Simulation summary

With r2SCAN+rVV10, we obtain for a neutral Se-site vacancy in HfSe5 (Cmcm) (Se-rich) a defect formation energy of 1.16 eV.
With r2SCAN, we obtain for Zr2SiSb3 (P-4m2) a bulk modulus of 101 GPa.
Calculations on MgZr3O (Cmcm) with PBEsol yield a shear modulus of 64 GPa and a Young's modulus of 160 GPa.
Calculations on a Pr2CuAg(110) slab (P4/mmm) with r2SCAN yield a surface energy of 0.89 J/m².